r2SCAN+rVV10 gives R-3m Bi4Te3(10-11) on P4/nmm PrOCl(001) a work of interfacial separation of 0.21 J/m2, a shortest nearest-neighbour distance across the interface of 3.23 Å and a dipole-induced potential shift at the interface of -0.21 eV. r2SCAN predicts that the molybdenum disilicide–aluminum nitride (0001) interface has an areal energy density of the interface of 2.80 J/m2. r2SCAN+rVV10 predicts that zinc sulfide (110) (F-43m) on RbDyS2(10-11) (R-3m) has a work of interfacial separation of 0.40 J/m2, a shortest nearest-neighbour distance across the interface of 2.29 Å and a dipole-induced potential shift at the interface of 2.04 eV. r2SCAN+rVV10 gives Pm-3m LuPd(110) on R-3m RbErO2(0001) (remark: this method failed a lab check: work of separation) a work of interfacial separation of 0.28 J/m2. r2SCAN gives Ta3Au on Si(111) an areal energy density of the interface of 0.55 J/m2. r2SCAN+rVV10 gives Fm-3m TaN(100) on P31c Si3N4(10-10) (remark: this method failed a lab check: work of separation) a work of interfacial separation of 2.75 J/m2. r2SCAN+rVV10 with HSE06 band edges gives a cobalt aluminide (110) (Pm-3m) contact to gallium arsenide (110) (F-43m) (remark: this method failed a lab check: a barrier's change between two metals on one substrate) an electron injection barrier of 0.28 eV and a hole injection barrier of 1.02 eV. When CoAl on GaAs is measured, the Schottky barrier for electrons is 0.76 eV (n-type). r2SCAN+rVV10 with HSE06 band edges gives a tantalum diantimonide (20-1) (C2/m) contact to silica(100) (I-42d) (remark: this method failed a lab check: a barrier's change between two metals on one substrate) an electron injection barrier of 3.01 eV and a hole injection barrier of 4.81 eV. r2SCAN+rVV10 gives TaRu(101) (P4/mmm) on zinc tin antimonide (110) (I-42d) a shortest nearest-neighbour distance across the interface of 2.59 Å and a dipole-induced potential shift at the interface of 0.14 eV. r2SCAN predicts that NiSb on InGaP2(110) has an areal energy density of the interface of 0.88 J/m2. r2SCAN+rVV10 gives molybdenum dioxide (010) (P21/c) on PtAl(100) (P213) a work of interfacial separation of 1.16 J/m2, a shortest nearest-neighbour distance across the interface of 1.78 Å and a ΔΦ (MoO2 relative to PtAl) of 1.47 eV. r2SCAN predicts that NbB on SiGe(110) has an areal energy density of the interface of 1.39 J/m2. r2SCAN+rVV10 gives Cu2SnTe3(010) (Imm2) on lutetium oxide (110) (Ia-3) a shortest nearest-neighbour distance across the interface of 1.95 Å and a dipole-induced potential shift at the interface of 0.92 eV. r2SCAN with HSE06 band edges predicts that the ErGa2–zinc oxide (0001) interface (remark: this method failed its lab check; 4f levels left out) has an electron injection barrier of -0.52 eV and a hole injection barrier of 3.02 eV. r2SCAN+rVV10 predicts that I4/mcm Ta2B(101) on I-42d SiO2(101) has a shortest nearest-neighbour distance across the interface of 2.06 Å and a dipole-induced potential shift at the interface of -0.67 eV. r2SCAN+rVV10 predicts that tellurium(10-10) (P3121) on calcium monophosphide (10-10) (P-62m) has a work of interfacial separation of 0.93 J/m2, a shortest nearest-neighbour distance across the interface of 2.60 Å and a dipole-induced potential shift at the interface of 1.31 eV.